First-principles data

## tetragonal ordered Cs0.5Rb0.5CdSb in P4mm
r2SCAN+rVV10 results
d_NN(Cd–Sb): 2.97 angstrom
d_NN(Rb–Sb): 3.68 angstrom
d_NN(Cs–Sb): 3.74 angstrom

## tetragonal CuAu4 in I4/mmm
r²SCAN results
d_NN(Cu–Au): 2.66 angstrom
shortest Au–Au bond length: 2.91 angstrom

## triclinic SnC5ONH4SCl in P-1
r2SCAN+rVV10 results
d_NN(H–C): 1.08 angstrom
d_NN(N–O): 1.34 angstrom
d_NN(N–C): 1.35 angstrom
d_NN(C–S): 1.72 angstrom
d_NN(Sn–O): 2.20 angstrom
d_NN(Sn–Cl): 2.58 angstrom

## rhombohedral W4Cr9 in R-3m
r²SCAN results
shortest Cr–Cr bond length: 2.32 angstrom
d_NN(W–Cr): 2.71 angstrom

## Mn8N in I4/mmm
r²SCAN results
d_NN(Mn–N): 1.94 angstrom
shortest Mn–Mn bond length: 2.64 angstrom

## CuTa2Te4 in Pm
r²SCAN results
d_NN(Cu–Te): 2.58 angstrom
d_NN(Ta–Te): 2.73 angstrom

## tetragonal LaIrPtGe2 in P4/nmm
r²SCAN results
d_NN(Ir–Ge): 2.51 angstrom
d_NN(Pt–Ge): 2.52 angstrom
d_NN(La–Pt): 3.27 angstrom

## cubic CrMnIrAl in F-43m
r²SCAN results
d_NN(Cr–Al): 2.61 angstrom
d_NN(Cr–Mn): 2.61 angstrom
d_NN(Mn–Ir): 2.61 angstrom

## hexagonal Am2AtBr3 in P6_3mc
r2SCAN+rVV10 results
d_NN(Am–Br): 3.00 angstrom
d_NN(Am–At): 3.31 angstrom

## tetragonal Y8InS4 in I4/m
r2SCAN+rVV10 results
d_NN(Y–S): 2.69 angstrom
d_NN(Y–In): 3.32 angstrom

## tetragonal FeRh4Ga3 in P4/mmm
r²SCAN results
d_NN(Rh–Ga): 2.59 angstrom
d_NN(Fe–Rh): 2.60 angstrom

## RbCu4Cl7 in Pmn21
r2SCAN+U+rVV10 results
d_NN(Cu–Cl): 2.21 angstrom
d_NN(Rb–Cl): 3.40 angstrom

## monoclinic Na3ZrV2S6 in C2/m
r²SCAN results
d_NN(V–S): 2.49 angstrom
d_NN(Zr–S): 2.55 angstrom
d_NN(Na–S): 2.80 angstrom

## tetragonal Y4AgZn in P4/mmm
r²SCAN results
d_NN(Y–Zn): 3.10 angstrom
d_NN(Y–Ag): 3.13 angstrom

## monoclinic La2ReOs2B5 in C2
r²SCAN results
shortest B–B bond length: 1.68 angstrom
d_NN(Os–B): 1.98 angstrom
d_NN(Re–B): 2.20 angstrom
d_NN(La–B): 2.73 angstrom

## Ir2Al5 in Cccm
r²SCAN results
d_NN(Ir–Al): 2.52 angstrom